Calculations on V11Co (space group Immm, orthorhombic) (uniaxial [001] strain of +2.4%, laterally clamped) with HISS yield a density of electronic states g(E) within roughly 0.4 eV on either side of the Fermi level of 0.972 states/eV per atom.